GGA-PBEsol run on MnFe3CoNi in P4mm (remark: doubtful) finished: bulk modulus K = 202 GPa
SevenNet-l3i5 (machine-learned potential) run on ZrTi2Pd3GeSi2 in Cm finished: bulk modulus K = 136 GPa
r²SCAN run on Rb2TiBr2Cl4 in I4/mmm finished: bulk modulus K = 15 GPa
MACE-MPA-0+D3(BJ) (machine-learned potential) run on Cs2MgBr2Cl2 in I4/mmm finished: bulk modulus K = 20 GPa
GGA-PBEsol run on SrZn2Al5 in Immm finished: bulk modulus K = 65 GPa
GGA-PBEsol run on strontium monofluorophosphate in P21/c finished: bulk modulus K = 55 GPa
GGA-PBEsol run on scandium aluminate in P21/m finished: bulk modulus K = 154 GPa; vs experimental value: ScAlO3 (orthorhombic perovskite, Pnma): bulk modulus = 218 GPa (298 K)
PET-OMat-S (machine-learned potential) run on Fe3Al4 in C2/m finished: bulk modulus K = 127 GPa
GFN1-xTB (tight binding) run on HfTi5N5 in C2/m finished: bulk modulus K = 213 GPa
GGA-PBEsol run on ScCo2Mg in Cmcm finished: bulk modulus K = 117 GPa
MACE-MPA-0 (machine-learned potential) run on Ba2SrAlO in P4/mmm finished: bulk modulus K = 35 GPa
PET-OMat-S (machine-learned potential) run on NiPd3Pt4Sn4 in Cm finished: bulk modulus K = 127 GPa
PET-OMat-S (machine-learned potential) run on Ta2CoAl3 in P63/mmc finished: bulk modulus K = 164 GPa
r²SCAN run on SbP3 in R3 finished: bulk modulus K = 36 GPa
GGA-PBEsol run on SnHgS2 in R-3m finished: bulk modulus K = 25 GPa
MACE-MPA-0 (machine-learned potential) run on Ti3Ir2NiGaSi2 in Amm2 finished: bulk modulus K = 160 GPa
PET-MAD-S 1.6 (machine-learned potential) run on Ca2Au2MgZn3Ga2 in C2 finished: bulk modulus K = 67 GPa
EAM (force field) run on Fe5Co3Ni2 in C2/m finished: bulk modulus K = 163 GPa
PET-OMAD-S+D3(BJ) (machine-learned potential) run on Mg4Se2I3Br in Cm finished: bulk modulus K = 31 GPa
SevenNet-l3i5 (machine-learned potential) run on SrCrMn2F8 in Cmmm (remark: not the ground state) finished: bulk modulus K = 65 GPa
GGA-PBEsol run on Ta3S5 in P1 finished: bulk modulus K = 98 GPa
PET-OMAD-S (machine-learned potential) run on TaMo5Pt10 in Immm finished: bulk modulus K = 271 GPa
GGA-PBEsol run on In2AlPSb2 in I-4m2 finished: bulk modulus K = 53 GPa
HISS run on BaMgPt2In in I-4m2 finished: bulk modulus K = 76 GPa
MACE-MPA-0 (machine-learned potential) run on Mn12W2CrFe in Imm2 finished: bulk modulus K = 136 GPa
HISS run on LiGaMn2O6 in R3 finished: bulk modulus K = 222 GPa
PET-OMat-S (machine-learned potential) run on Y2PtIn in P4/mmm finished: bulk modulus K = 79 GPa
r²SCAN run on europium hydride chloride in P4/nmm finished: bulk modulus K = 45 GPa
PET-OMAD-S (machine-learned potential) run on Ca4GeS5 in I4 finished: bulk modulus K = 57 GPa
SevenNet-0 (machine-learned potential) run on ScRuNiZn in F-43m finished: bulk modulus K = 128 GPa
GGA-PBEsol run on CdGaSbSe in R3m finished: bulk modulus K = 51 GPa
GGA-PBEsol run on LaYAg2 in Fm-3m finished: bulk modulus K = 65 GPa